Calculated properties

amorphous Al2O3 with 7.2 OH/nm², bis(ethylbenzene)molybdenum adsorbed on a full inhibitor layer of aniline (bound by aniline + OH* → C6H6N* + H2O; 4.5 per nm²), lateral cell area: 1.11 nm² | transition-state theory on rev-vdW-DF2//r2SCAN+rVV10 (remark: not checked against measurements; crowded by its periodic images; one patch of a glass that a learned potential made; the slab has a lower form; with estimated vibrations) | log10 of the molecular desorption rate constant in s⁻¹ at 150 °C 11.9
amorphous HfO2 with 6.7 OH/nm², (cyclopentadienyl)tris(dimethylamido)hafnium adsorbed on a full inhibitor layer of aniline (bound by aniline + OH* → C6H6N* + H2O; 4.2 per nm²), lateral cell area: 1.19 nm² | transition-state theory on r2SCAN+rVV10 (remark: not checked against measurements; one patch of a glass that a learned potential made; with estimated vibrations) | log10 of the molecular desorption rate constant in s⁻¹ at 150 °C 11.8
pristine Cu(111), tetrakis(dimethylamido)hafnium adsorbed on a full inhibitor layer of benzenethiol (bound by PhSH → C6H5S* + ½ H2; 5.4 per nm²), less one molecule per cell,, lateral cell area: 1.48 nm² | transition-state theory on optB88-vdW//r2SCAN+rVV10 (remark: not checked against measurements; with estimated vibrations) | log10 of the molecular desorption rate constant in s⁻¹ at 150 °C 10.4 | log10 of the molecular desorption rate constant in s⁻¹ at 250 °C 12.1
pristine Ru(0001), (2,4-dimethylpentadienyl)(ethylcyclopentadienyl)ruthenium adsorbed on a full inhibitor layer of (dimethylamino)trimethylsilane (bound by SiMe3(NMe2) → SiC5H14N* + ½ H2; 1.9 per nm²), lateral cell area: 1.57 nm² | transition-state theory on r2SCAN+rVV10 (remark: not checked against measurements; with estimated vibrations) | log10 of the molecular desorption rate constant in s⁻¹ at 150 °C 11.9
pristine Pt(111), tetrakis(dimethylamido)hafnium adsorbed on a full inhibitor layer of trimethoxy(propyl)silane (bound by Si(nPr)(OMe)3 → SiC6H15O3* + ½ H2; 1.8 per nm²), lateral cell area: 1.67 nm² | transition-state theory on r2SCAN+rVV10 (remark: not checked against measurements; with estimated vibrations) | log10 of the molecular desorption rate constant in s⁻¹ at 150 °C 10.8
amorphous SiO2 with 4.1 OH/nm², (2,4-dimethylpentadienyl)(ethylcyclopentadienyl)ruthenium adsorbed on a full inhibitor layer of trimethoxy(propyl)silane (bound by Si(nPr)(OMe)3 + H* → SiC5H13O2* + CH4O; 2.8 per nm²), lateral cell area: 1.45 nm² | transition-state theory on HSE06-D3(BJ)//r2SCAN+rVV10 (remark: not checked against measurements; one patch of a glass that a learned potential made; the slab has a lower form; with estimated vibrations) | log10 of the molecular desorption rate constant in s⁻¹ at 150 °C 12.2
clean TiN(100), tricarbonyl(2,3-dimethylbutadiene)ruthenium adsorbed on a full inhibitor layer of pyridine (bound by pyridine → C5H4N* + ½ H2; 4.5 per nm²), less one molecule per cell,, lateral cell area: 1.78 nm² | transition-state theory on optB88-vdW//r2SCAN+rVV10 (remark: not checked against measurements; its electronic state is in doubt; with estimated vibrations) | log10 of the molecular desorption rate constant in s⁻¹ at 150 °C 12.3
bare Mo(110), bis(cyclopentadienyl)dihydridomolybdenum adsorbed on a full inhibitor layer of butanethiol (bound by BuSH → C4H9S* + ½ H2; 5.9 per nm²), less one molecule per cell,, 1.54 nm² cell | transition-state theory on rev-vdW-DF2//r2SCAN+rVV10 (remark: not checked against measurements; with estimated vibrations) | log10 of the molecular desorption rate constant in s⁻¹ at 150 °C 12.6
pristine W(110), tetrakis(dimethylamido)molybdenum adsorbed on a full inhibitor layer of bis(dimethylamino)dimethylsilane (bound by SiMe2(NMe2)2 → SiC4H12N* + C2H6N*; 1.3 per nm²), lateral cell area: 1.48 nm² | transition-state theory on optB88-vdW//r2SCAN+rVV10 (remark: not checked against measurements; with estimated vibrations) | log10 of the molecular desorption rate constant in s⁻¹ at 150 °C 10.0 | log10 of the molecular desorption rate constant in s⁻¹ at 250 °C 11.6 | log10 of the molecular desorption rate constant in s⁻¹ at 350 °C 12.7
H-terminated Si(110) (one H per top-layer Si atom), methylsilane adsorbed, lateral cell area: 1.25 nm² | transition-state theory on optB88-vdW//r2SCAN+rVV10 (remark: not checked against measurements) | log10 of the molecular desorption rate constant in s⁻¹ at 150 °C 12.3 | log10 of the molecular desorption rate constant in s⁻¹ at 250 °C 12.7 | log10 of the molecular desorption rate constant in s⁻¹ at 350 °C 13.0 | log10 of the molecular desorption rate constant in s⁻¹ at 450 °C 13.2
(0001) surface of β-Si3N4 with 6.0 OH and 6.0 NH groups per square nanometre, H2 adsorbed on a full inhibitor layer of bis(dimethylamino)dimethylsilane (bound by SiMe2(NMe2)2 + H* → SiC4H12N* + C2H7N; 2.0 per nm²), lateral cell area: 1.50 nm² | transition-state theory on optB88-vdW//r2SCAN+rVV10 (remark: r2SCAN+rVV10 missed its lab check on layers' densities and losses; the slab has a lower form) | log10 of the molecular desorption rate constant in s⁻¹ at 150 °C 11.2 | log10 of the molecular desorption rate constant in s⁻¹ at 250 °C 11.2 | log10 of the molecular desorption rate constant in s⁻¹ at 350 °C 11.1 | log10 of the molecular desorption rate constant in s⁻¹ at 450 °C 11.1